Calculated properties

formula & symmetry & case & method & remark & result \\
\hline
Pt single atom on defective free-standing 1H-MoSe$_{2}$ monolayer with one missing Mo atom & - & - & r²SCAN+rVV10 & this method missed its lab check & binding energy (at its deepest site, against the free atom, positive if bound) 8.38 eV; energy relative to the free atom (at the transition state for passing through) -8.19 eV; energy relative to bulk Pt (at its deepest site) -2.27 eV; energy relative to bulk Pt (at the transition state for passing through) -2.08 eV; energy relative to an adatom on the pristine sheet (at its deepest site) -5.39 eV; energy relative to an adatom on the pristine sheet (at the transition state for passing through) -5.21 eV \\
Al2O3 on cation-terminated In0.5Ga0.5As(001) & - & In atom (bonded to 2 O at 2.07 to 2.10 Å and 2 As at 2.65 to 2.67 Å; 0.5 Å into the In0.5Ga0.5As from the interface) in a stack & HSE06 hybrid DFT & one small model of the interface; the alloy is an ordered stand-in & intrinsic-atomic-orbital (IAO) charge of In (ground state) 0.81 e \\
orthorhombic TiNiSi & Pnma & r2SCAN structure, axes b < a < c & HSE06 + Boltzmann transport with a constant relaxation time & the same calculation in r2SCAN missed its lab check on Hall coefficients for a constant mean free path & ordinary weak-field Hall coefficient at 295 K (negative if electron-like) (field along a) -202 ×10⁻¹⁰ m³/C; ordinary weak-field Hall coefficient at 295 K (negative if electron-like) (field along b) 56.1 ×10⁻¹⁰ m³/C; ordinary weak-field Hall coefficient at 295 K (negative if electron-like) (field along c) -2.51 ×10⁻¹⁰ m³/C; ordinary weak-field Hall coefficient at 295 K (negative if electron-like) (averaged over directions) -49.4 ×10⁻¹⁰ m³/C \\
reaction Ir(cyclo[CH2CHCHCHCHCH])(EtCp)* → Ir(EtCp)* + cyclo[CH2CHCHCHCHCH]* on Ir(211) & - & - & harmonic transition-state theory on RPBE//rev-vdW-DF2 & close to its periodic image, so may depend on the cell's size; an earlier saddle may be higher & log10 of the forward rate constant in s⁻¹ (200 °C) 11.7; log10 of the forward rate constant in s⁻¹ (300 °C) 11.9; log10 of the forward rate constant in s⁻¹ (400 °C) 12.0; log10 of the backward rate constant in s⁻¹ (300 °C, per site at unit coverages) 4.6 \\
TiSi$_{2}$ & No. 70 & bound Br–vacancy pair, with the vacancy on the Si site,, Br adjacent to 5 Ti and 9 Si, including the cost of creating the vacancy, HBr as Br source with H$_{2}$ as by-product, elemental reservoir for the removed Si & PBEsol on rescaled r²SCAN geometries & not checked against measurements & solution energy (without zero-point energy) 2.03 eV; solution energy (with zero-point energy from r2SCAN) 2.03 eV \\
gas-phase reaction SiH2Br2 → SiHBr + HBr & - & - & transition-state theory on ωB97M(2)//ωB97M-V & not checked against measurements & log10 of the high-pressure rate constant in s⁻¹ (200 °C) -16.7; log10 of the high-pressure rate constant in s⁻¹ (300 °C) -11.3; log10 of the high-pressure rate constant in s⁻¹ (400 °C) -7.5 \\
ZnEt2 adsorbed on bare RuAl(110) & - & non-dissociative adsorption, θ = 1.00 nm⁻² & r²SCAN+rVV10 & at best metastable, as a reacted form is lower in r2SCAN+rVV10 & net Bader charge on the adsorbate -0.27 e; work function change on adsorption -0.68 eV \\
polar orthorhombic (Pca21) HfO2 with Cr on 18.8% of the cation sites and compensating vacancies on 4.69% of the O sites & - & stress-free, one quasi-random Hf26Cr6O61 cell, single domain, axis 1 the long one and 3 along the polarization as counted from fluorite & DFT-LDA & not checked against measurements & elastic constant C44 83 GPa; elastic constant C55 52 GPa; elastic constant C66 88 GPa \\